DFT results

* La2OSe2 in No. 62: MACE-MPA-0+D3(BJ) (machine-learned potential) formation energy -2.71 eV/atom
* GdYNi7 in No. 166: PBE+U formation energy -0.37 eV/atom
* Tl2ZnBr4 in No. 4: TPSS (remark: doubtful: it includes the strain energy of another functional's geometry) formation energy -0.95 eV/atom
* titanium(II) sulfide in No. 216: MACE-MPA-0 (machine-learned potential) formation energy -0.95 eV/atom; vs measured: TiS (P63/mmc): formation enthalpy = -65 kcal/mol (298 K)